LC-ωPBE-D3(BJ)/SMD//B3LYP-D4 with no outer waters run on aqueous conversion of [Cd(C6H4O2)2(H2O)2]²⁻ (distorted trigonal bipyramidal, singlet, ligand bound by 3 phenolic O) to [Cd(C6H4O2)(C6H5O2)(OH)]²⁻ (tetrahedral, singlet, ligand bound by 3 phenolic O, protonated at phenolic O), balanced by liquid water; ligand, in any protonation state: catecholate (remark: not checked against measurements) finished: standard ΔG at 25 °C = -14.8 kJ/mol
TASK run on near-interfacial oxygen vacancy in the HfO2/GaN(0001) system, interface 1, GaN (0001) (Ga face)/amorphous HfO2, d = 0.8 Å into the HfO2, site bonded to 1 Ga + 2 Hf atoms (remark: one site in one model; includes a wider rearrangement of the stack; not converged with the cell's size; a lower structure may be missing; the same calculation in HSE06 missed its lab check) finished: (+2/0) charge transition level above the VBM of GaN = 1.56 eV
r2SCAN on HSE06 geometries run on BN (F-43m), C on B's site next to C on B's site, charge -1, spin 1/2, about C1 symmetry, nucleus: B with 4 N at 1.55 to 1.59 Å, 2.61 Å from the atom with the most spin (remark: this charge is never the stable one) finished: e²qQ/h for ¹¹B = 0.60 MHz, N↑ − N↓ in the atom's Voronoi cell = 0.024 electrons
TASK on r2SCAN+rVV10 geometries run on hexagonal wurtzite AlN(0001) slab between the Ti-terminated (111) surfaces of two TiN electrodes shorted together, 8 cation planes thick, rock-salt TiN strained to fit the film, abrupt single-domain model, with 1/3 N added for each outermost cation at its top interface (remark: not checked against measurements) finished: ΔΦ_Bn (mean of top and bottom interfaces, up minus down polarization) = -0.26 eV
r2SCAN with a full core hole run on a-InGaZnO (In:Ga:Zn = 2:3:1), mean spectrum of 8 random O atoms, sample 4, generated by quenching, no defect introduced, smeared by 1 eV, energy axis anchored to the peak position measured for ZnO (remark: such values missed their lab check; a learned potential made the glass) finished: O K-edge onset energy (σ = 0.25 Mb) = 532.13 eV, centroid energy of the O K-edge absorption spectrum between 528 and 548 eV = 538.58 eV, O K-edge NEXAFS peak position (1st of 2) = 533.7 eV, O K-edge photoabsorption peak location (no. 2 of 2) = 536.5 eV
HSE06 hybrid DFT run on InGaZnO4 (P2/m, no. 10), Li–N complex (LiZn–NO), ordered cation arrangement, at the O site with 2 Ga and 2 Zn nearest neighbours, mean distance 2.03 Å, net magnetization 1 μB in charge state +3 and 2 μB in charge state +2, metastable structure in charge state +3 (remark: it has rearranged away from the named sites; one charge is never the lowest (negative U); one charge would lose its carrier to a band) finished: configuration coordinate displacement ΔQ for the +3/+2 transition = 3.27 amu^½ Å, largest atom displacement on changing charge state, +3/+2 = 0.29 Å
r2SCAN + T-matrix run on zinc-blende GaAs (F-43m), Ag on Ga's site, charge -2 (remark: not checked against measurements; the defect's scattering is probably a little low; a charged defect's resonance can depend on the cell's size) finished: lowest phonon scattering resonance frequency (sharp or broad) from phase-shift analysis = 1.6 THz
B2GP-PLYP-D3(BJ)//ωB97X-D3(BJ) run on the gas-phase dissociative electron attachment e⁻ + Cr(CO)5(PF3) → Cr(CO)4(PF3)⁻ + CO (remark: not checked against measurements; spin-contaminated) finished: thermodynamic threshold (T = 0 K) = -0.24 eV
r2SCAN on HSE06 geometries run on wurtzite GaN (P63mc), Fe on Ga's site next to In on Ga's site, charge +1, spin 2, about Cs symmetry, nucleus: Ga with 4 N at 1.93 to 1.96 Å, 3.24 Å from the atom with the most spin, mean of 2 alike finished: ⁶⁹Ga quadrupolar coupling constant C_Q = 10.5 MHz, N↑ − N↓ in the atom's Voronoi cell = 0.015 electrons
r2SCAN meta-GGA run on HfN (Fm-3m), in tension along [111], other stresses relaxed (remark: past the first instability in r2SCAN) finished: relative change in volume ΔV/V_0 under 50% tensile strain = 36.5 %
rev-vdW-DF2 run on NH3* → NH2* + H* on Ir(111) already carrying 2.9 × 10¹⁴ PF3/cm², surface cell area 1.03 nm² finished: transition-state N–H bond length for the bond being broken = 1.68 Å, magnitude of the TS imaginary frequency with the slab atoms held fixed = 791 cm^-1, transition-state net Bader charge of the adsorbate = -0.08 e, ZPE(TS) − ZPE(reactant state) = -0.24 eV
rev-vdW-DF2 run on Ru(C6H6)(chd) adsorbed on Al-terminated RuAl(100) precovered with 16.1 H per nm², 1.61 nm² cell, chd: 1,3-cyclohexadiene finished: minimum adsorbate–surface C–Al distance = 2.09 Å, max. Ru-C bond length (adsorbate) = 2.29 Å, longest intra-adsorbate C-C bond length = 1.58 Å